First-principles data

6H-Ba4Ta2O9 (P63/m), O-site H (H_O) (5-fold site), 1 in 18 | PBEsol | total spin magnetic moment of the cell 1 μB | highest spin magnetic moment among all atomic sites 0.134 μB
BaH4P2O8 (Pccn), neutral missing H atom (v_H) (site 2 of 2), 60-atom cell | r2SCAN | total spin magnetic moment of the cell 1 μB | highest spin magnetic moment among all atomic sites 0.496 μB
CrNi8 (I4/mmm), Ni-site Zn (Zn_Ni) (next to 1 Cr and 11 Ni), 1 in 24 | r2SCAN (remark: doubtful) | total spin magnetic moment of the cell 20.86 μB
rhombohedral LaAlO3 (R-3c), Al-site Re (Re_Al), 1 in 8 | PBEsol | total spin magnetic moment of the cell 2 μB | highest spin magnetic moment among all atomic sites 1.030 μB
Sc5Cu5O13 (P1), Ag substituting for Cu (site 5 of 5), 1 in 10 | LDA+U (remark: doubtful: the cells may be in different spin or electronic states, so their differences needn't come from the stated change) | total spin magnetic moment of the cell 2 μB | highest spin magnetic moment among all atomic sites 0.594 μB
RbKAuP (Ama2), Si substituting for P, 1 in 8 | r2SCAN+rVV10 | total spin magnetic moment of the cell 1 μB | highest spin magnetic moment among all atomic sites 0.163 μB
Sr2ZrSnO6 (P21/c), Sn-site Bi (Bi_Sn), 1 in 4 | WC (remark: doubtful) | total spin magnetic moment of the cell 0.109 μB | highest spin magnetic moment among all atomic sites 0.020 μB
RuCoPbO6 (P312), neutral Pb self-interstitial (Pb_i), 27-atom cell | HSE12s | total spin magnetic moment of the cell 7.001 μB | highest spin magnetic moment among all atomic sites 1.711 μB
ZnV2O6 (Amm2), neutral Zn self-interstitial (Zn_i), 36-atom cell | EV93 (remark: doubtful) | total spin magnetic moment of the cell 2.008 μB
4H-Ge (P63/mmc), substitutional W impurity (W_Ge) (site 2 of 2), 1 in 32 | mBEEF | total spin magnetic moment of the cell 2 μB | highest spin magnetic moment among all atomic sites 1.432 μB
ordered Cd0.5Hg0.5C2N2S2 (P1), neutral missing N atom (v_N), 28-atom cell | SOGGA | total spin magnetic moment of the cell 0.999 μB | highest spin magnetic moment among all atomic sites 0.241 μB
cubic Cu3N, Cu-site Co (Co_Cu), 1 in 24 | PBEsol | total spin magnetic moment of the cell 2.05 μB | highest spin magnetic moment among all atomic sites 1.494 μB
PbZnS2 (P3m1), S-site P (P_S) (site 4 of 4), 1 in 16 | r2SCAN+rVV10 (remark: doubtful) | total spin magnetic moment of the cell 0.222 μB | highest spin magnetic moment among all atomic sites 0.029 μB
BeAg2GeSe4 (I-4), Se-site Br (Br_Se), 1 in 16 | r2SCAN | total spin magnetic moment of the cell 1 μB | highest spin magnetic moment among all atomic sites 0.219 μB
cubic SrTiO3, Sr-site Zr (Zr_Sr), 12.5% Zr | TASK (remark: doubtful: the moment doesn't fit the electron count, so bands are partly filled on this k-mesh) | total spin magnetic moment of the cell 0.863 μB | highest spin magnetic moment among all atomic sites 0.530 μB
chalcopyrite MgSiAs2, Mg-site Re (Re_Mg), 1 in 16 | RS-DDH | total spin magnetic moment of the cell 1 μB | highest spin magnetic moment among all atomic sites 0.529 μB
orthorhombic YTiO3, O-site Si (Si_O) (4-fold site), 1 in 24 | r2SCAN+D3(BJ) | total spin magnetic moment of the cell 6 μB | highest spin magnetic moment among all atomic sites 0.631 μB
chalcostibite CuSbS2, Cu-site Ru (Ru_Cu), 1 in 8 | r2SCAN | total spin magnetic moment of the cell 1 μB | highest spin magnetic moment among all atomic sites 0.619 μB
Li5CuO4 (C2/m), Cd substituting for Cu, 1 in 7 | LDA | total spin magnetic moment of the cell 0.999 μB | highest spin magnetic moment among all atomic sites 0.153 μB
LiVF6 (C2/m), neutral missing F atom (Va_F) (site 1 of 2), 32-atom cell | r2SCAN+D3(BJ)-ATM | total spin magnetic moment of the cell 1 μB | highest spin magnetic moment among all atomic sites 0.587 μB
Mg6CdZnO8 (Cmmm), Cu substituting for Mg (site 2 of 2), 1 in 12 | PBEsol+U | total spin magnetic moment of the cell 0.998 μB | highest spin magnetic moment among all atomic sites 0.651 μB
MgVO3 (Cmcm), Mg-site Mo (Mo_Mg), 25% Mo | PBEsol (remark: doubtful: the cell isn't fully relaxed) | total spin magnetic moment of the cell 6.297 μB | highest spin magnetic moment among all atomic sites 1.735 μB
ZrNbMn2 (Fm-3m), Nb-site W (W_Nb), 1 in 8 | BEEF-vdW (remark: doubtful) | total spin magnetic moment of the cell 2.674 μB
GeSb4S7 (P21/m), S-site P (P_S) (site 6 of 7), 1 in 28 | LDA (remark: doubtful: the moment doesn't fit the electron count, so bands are partly filled on this k-mesh) | total spin magnetic moment of the cell 0.643 μB | highest spin magnetic moment among all atomic sites 0.135 μB
AgNCO (R-3), neutral C antisite on the N site (C_N), 24-atom cell | PBEsol | total spin magnetic moment of the cell 1 μB | highest spin magnetic moment among all atomic sites 0.148 μB
MnSe (Pmm2), Mn-site Cr (Cr_Mn) (7-fold site), 1 in 12 | r2SCAN+rVV10 | total spin magnetic moment of the cell 1 μB | highest spin magnetic moment among all atomic sites 4.373 μB
Rb2CdSe2O6 (R-3m), Se-site Bi (Bi_Se), 1 in 6 | r2SCAN+rVV10 | total spin magnetic moment of the cell 1 μB | highest spin magnetic moment among all atomic sites 0.242 μB
ZnSe (Cm), Zn-site Cu (Cu_Zn) (site 3 of 6), 1 in 18 | r2SCAN+D3(BJ) (remark: doubtful) | total spin magnetic moment of the cell 0.333 μB | highest spin magnetic moment among all atomic sites 0.119 μB
Fr2VBr6 (Fm-3m), vanadium-site In (In_V), 1 in 4 | rMS-RPBEl | total spin magnetic moment of the cell 2.004 μB | highest spin magnetic moment among all atomic sites 0.838 μB
stannite Cu2HgSnSe4, Se-site Cl (Cl_Se), 1 in 16 | PBEsol (remark: doubtful: the moment doesn't fit the electron count, so bands are partly filled on this k-mesh) | total spin magnetic moment of the cell 0.654 μB | highest spin magnetic moment among all atomic sites 0.089 μB
MgLa2GeO6 (R-3), La-site Gd (Gd_La), 1 in 6 | PBEsol | total spin magnetic moment of the cell 7 μB | highest spin magnetic moment among all atomic sites 6.790 μB
AmOCl (P4/nmm), Cl-site I (I_Cl), 1 in 8 | HSE06 | total spin magnetic moment of the cell 48 μB | highest spin magnetic moment among all atomic sites 5.977 μB